PET-OMAD-S+D3(BJ) (machine-learned potential) run on O1-nickel dioxide [P-3m1] finished: lowest optical phonon at the zone centre (negative if imaginary) = 481.6 cm⁻¹
PBE run on Co5PtNi4 [P3m1] finished: magnetic moment = 1.2 μB/atom
r2SCAN run on MgHg2S3 [P3m1] (remark: without LO-TO splitting) finished: highest zone-center phonon = 347 cm-1
PBE run on LaAgO2 [P-6m2], -1.5% biaxial strain in the (0001) plane finished: strain normal to the (0001) plane = 1.050 %
PBEsol run on ilmenite-type LiNbO3 [R-3] finished: calculated smallest direct gap = 3.912 eV [observed: LiNbO3 (R3c): smallest direct gap = 4.0 eV (single crystal, 298 K, direct transition)]
PBEsol run on Pb3ZrTi2O9 [Pmm2], -1% biaxial strain in the (001) plane finished: volume = 13 Å³/atom
HSEsol run on BaSrZrTiO6 [Pmm2], +4.5% biaxial strain in the (001) plane, other dimensions held finished: calculated smallest direct gap = 4.055 eV
PET-OMAD-S (machine-learned potential) run on TaSiC2 [P3m1] finished: bulk modulus = 210 GPa